DFT results

r2SCAN gives stillwellite-type BaBPO5 a powder d of 0.01 pm/V, a largest d with pump and harmonic polarised alike of 0.01 pm/V and a Miller ratio of 0.001 pm/V. r2SCAN gives Al4Sb3As in P-43m a powder d of 43.5 pm/V, a largest d with pump and harmonic polarised alike of 59.4 pm/V, a refractive index of 3.129 and a Miller ratio of 0.064 pm/V. r2SCAN gives KGe3TaO9 in P-6c2 a powder d of 0.15 pm/V, a largest d with pump and harmonic polarised alike of 0.21 pm/V and a Miller ratio of 0.018 pm/V. r2SCAN gives Cd4TeSe3 in Pmm2 a powder d of 35.3 pm/V, a largest d with pump and harmonic polarised alike of 48.5 pm/V and a Miller ratio of 0.176 pm/V.